Simulation summary

According to r2SCAN, PdCo₂Sn₄ [No. 12] (+1.6% biaxial strain in the (100) plane, other dimensions held) has a mean distance to the nearest neighbour of 2.652 Å, a shortest distance from Sn to its first shell of neighbours of 2.637 Å and a longest distance from Sn to its first shell of neighbours of 3.275 Å.